Crystal & Symmetry & System & Functional & Result \\
\hline
Ta15C13 & Immm & (130) surface & r²SCAN & WF 3.59 eV \\
Sr5O4 & C2/m & (001) surface & r2SCAN+rVV10 & O adsorption energy with the functional used in this calculation -3.98 eV \\
FeTcTi2 & P4/mmm & (101) surface & r²SCAN & surface energy σ 2.81 J/m^2 \\
Hf9Sc3AsTe23 & P31m & - & r²SCAN & V/N 31.4 A^3/atom \\
W24N47Cl & P1 & gap: own, wavelength: 1000, thickness: 500 & r2SCAN with independent particles and r2SCANh's gap & difference in optical absorption threshold between polarizations 0.33 eV; linear absorption coefficient at a wavelength of 1000 nm 0.78 per μm; theoretical maximum solar cell efficiency for a film 500 nm thick 23.5 %; electronic contribution to the relative permittivity at the independent-particle level 8.48 \\
corundum-type Lu2S3 & - & (01-12) surface & the study of adsorption in HSE06 (starting from r2SCAN's structures) & HSE06 adsorption energy of CO -0.45 eV \\
LiNdCo26Ni14InAl3B12 & R3m & - & r²SCAN & G 100 GPa; modulus of elasticity 260 GPa \\
Sc2TeS2 & Fdd2 & - & r²SCAN & total magnetic moment per atom 0.00 Bohr magnetons per atom \\
MgAs2 & I4122 & - & r2SCAN+rVV10 & formation enthalpy -0.41 eV per atom \\
InTlCs2Br6 & P21/c & - & r2SCAN+rVV10 & formation enthalpy -1.45 eV per atom \\
TcSn2La12SrO24 & R3 & - & r²SCAN & bulk modulus B0 109 GPa \\
ZrSc4N4 & R-3m & - & r²SCAN & decomposition energy (negative if stable) 47 meV atom⁻¹; density of states at the Fermi level 0.38 per eV per atom \\